DFT results

Formula  Space group  Functional  Remark  Mixing energy relative to GaP and GaSb in the P63mc structure [meV/atom]
Ga$_4$SbP$_3$  P6$_3$mc  r²SCAN  -  45.05
Ga$_2$SbP  Pmc2$_1$  LDA  doubtful: it includes the strain energy of another functional's geometry  39.47